Simulation summary

Within r2SCAN, Sr$_{2}$CaPt$_{7}$Al$_{2}$ (space group R$\bar{3}$m) is found to have an unscreened free-electron (Drude) plasma energy of 3.23 eV, a lowest principal unscreened plasma frequency of 2.85 eV, a Q$_{LSP}$ (−ε′/ε″) at 633 nm of 0.27, a percentage of solar radiation absorbed by an opaque slab of 38 %, a T$_{vis}$ of a 10 nm film of 25 % and a hyperbolic bandwidth of 0.00 eV.

SrMgAl$_{2}$ (space group Cmcm) was studied in r2SCAN, where its unscreened free-electron (Drude) plasma energy equals 3.69 eV, its lowest principal unscreened plasma frequency equals 3.50 eV, its lowest bulk plasmon energy equals 11.75 eV, its Q$_{LSP}$ (−ε′/ε″) at 633 nm equals 0.29, its percentage of solar radiation absorbed by an opaque slab equals 37 % and its T$_{vis}$ of a 10 nm film equals 22 %.

Within r2SCAN, Ho5Ni2Bi (space group I4/mcm) is found to have an unscreened free-electron (Drude) plasma energy of 2.05 eV, a lowest principal unscreened plasma frequency of 1.99 eV, a lowest bulk plasmon energy of 13.77 eV, a Q$_{LSP}$ (−ε′/ε″) at 633 nm of 0.08, a percentage of solar radiation absorbed by an opaque slab of 45 % and a T$_{vis}$ of a 10 nm film of 31 %.

Within r2SCAN, AgAuZn$_{4}$ (space group C2/m) is found to have an unscreened free-electron (Drude) plasma energy of 8.10 eV, a lowest principal unscreened plasma frequency of 6.87 eV, a lowest bulk plasmon energy of 10.11 eV, a Q$_{LSP}$ (−ε′/ε″) at 633 nm of 0.86, a percentage of solar radiation absorbed by an opaque slab of 23 % and a T$_{vis}$ of a 10 nm film of 21 %.

Within r2SCAN, Y$_{3}$RuIr$_{2}$ (space group P$\bar{3}$m1) is found to have an unscreened free-electron (Drude) plasma energy of 5.82 eV, a lowest bulk plasmon energy of 11.25 eV, a Q$_{LSP}$ (−ε′/ε″) at 633 nm of 0.69, a percentage of solar radiation absorbed by an opaque slab of 38 %, a T$_{vis}$ of a 10 nm film of 45 % and a hyperbolic bandwidth of 0.00 eV.

Sc$_{5}$SbS$_{4}$ (space group Immm) was studied in r2SCAN, where its unscreened free-electron (Drude) plasma energy equals 4.71 eV, its lowest principal unscreened plasma frequency equals 3.56 eV, its lowest bulk plasmon energy equals 18.97 eV, its Q$_{LSP}$ (−ε′/ε″) at 633 nm equals 0.31, its percentage of solar radiation absorbed by an opaque slab equals 45 % and its T$_{vis}$ of a 10 nm film equals 63 %.

Ba2Pt (space group R-3m) was studied in r²SCAN+rVV10, where its unscreened free-electron (Drude) plasma energy equals 2.62 eV, its lowest bulk plasmon energy equals 6.58 eV, its Q$_{LSP}$ (−ε′/ε″) at 633 nm equals 0.21, its percentage of solar radiation absorbed by an opaque slab equals 56 %, its T$_{vis}$ of a 10 nm film equals 54 % and its hyperbolic bandwidth equals 0.00 eV.

Within r2SCAN, BaPdGa2Ge (space group I4mm) is found to have an unscreened free-electron (Drude) plasma energy of 5.21 eV, a lowest principal unscreened plasma frequency of 4.19 eV, a lowest bulk plasmon energy of 12.20 eV, a Q$_{LSP}$ (−ε′/ε″) at 633 nm of 0.13, a percentage of solar radiation absorbed by an opaque slab of 42 % and a T$_{vis}$ of a 10 nm film of 27 %.

Within r2SCAN, Mg8Pd2Sn (space group Imm2) is found to have an unscreened free-electron (Drude) plasma energy of 4.88 eV, a lowest principal unscreened plasma frequency of 4.39 eV, a lowest bulk plasmon energy of 11.99 eV, a Q$_{LSP}$ (−ε′/ε″) at 633 nm of 0.50, a percentage of solar radiation absorbed by an opaque slab of 29 % and a T$_{vis}$ of a 10 nm film of 18 %.

Within r2SCAN, LaCu$_{2}$Ga (space group R$\bar{3}$m) is found to have an unscreened free-electron (Drude) plasma energy of 4.84 eV, a lowest principal unscreened plasma frequency of 3.58 eV, a lowest bulk plasmon energy of 12.45 eV, a Q$_{LSP}$ (−ε′/ε″) at 633 nm of 0.56, a percentage of solar radiation absorbed by an opaque slab of 38 % and a T$_{vis}$ of a 10 nm film of 37 %.

CrCo3 (space group Pmmn) was studied in r2SCAN, where its unscreened free-electron (Drude) plasma energy equals 4.20 eV, its lowest principal unscreened plasma frequency equals 3.66 eV, its lowest bulk plasmon energy equals 12.33 eV, its Q$_{LSP}$ (−ε′/ε″) at 633 nm equals 0.09, its percentage of solar radiation absorbed by an opaque slab equals 34 % and its T$_{vis}$ of a 10 nm film equals 11 %.

Pt2Ge3 (space group R-3c) was studied in r2SCAN, where its unscreened free-electron (Drude) plasma energy equals 3.33 eV, its lowest principal unscreened plasma frequency equals 3.03 eV, its lowest bulk plasmon energy equals 17.55 eV, its percentage of solar radiation absorbed by an opaque slab equals 41 %, its T$_{vis}$ of a 10 nm film equals 21 % and its hyperbolic bandwidth equals 0.00 eV.

Hf4CuGa3 (space group Pmm2) was studied in r2SCAN, where its unscreened free-electron (Drude) plasma energy equals 3.87 eV, its lowest principal unscreened plasma frequency equals 2.90 eV, its lowest bulk plasmon energy equals 15.46 eV, its Q$_{LSP}$ (−ε′/ε″) at 633 nm equals 0.33, its percentage of solar radiation absorbed by an opaque slab equals 46 % and its T$_{vis}$ of a 10 nm film equals 42 %.

Within r2SCAN, Y$_{2}$MgRh$_{5}$B$_{2}$ (space group P4/mbm) is found to have an unscreened free-electron (Drude) plasma energy of 3.88 eV, a lowest principal unscreened plasma frequency of 3.44 eV, a lowest bulk plasmon energy of 12.99 eV, a percentage of solar radiation absorbed by an opaque slab of 45 %, a T$_{vis}$ of a 10 nm film of 27 % and a hyperbolic bandwidth of 0.00 eV.

Within r2SCAN, SrPd3Bi2 (space group C2/m) is found to have an unscreened free-electron (Drude) plasma energy of 3.81 eV, a lowest principal unscreened plasma frequency of 2.91 eV, a lowest bulk plasmon energy of 11.04 eV, a Q$_{LSP}$ (−ε′/ε″) at 633 nm of 0.11, a percentage of solar radiation absorbed by an opaque slab of 44 % and a T$_{vis}$ of a 10 nm film of 33 %.

YMnCoP$_{2}$ (space group I$\bar{4}$m2) was studied in r2SCAN, where its unscreened free-electron (Drude) plasma energy equals 3.84 eV, its lowest principal unscreened plasma frequency equals 3.29 eV, its lowest bulk plasmon energy equals 19.29 eV, its percentage of solar radiation absorbed by an opaque slab equals 49 %, its T$_{vis}$ of a 10 nm film equals 31 % and its hyperbolic bandwidth equals 0.00 eV.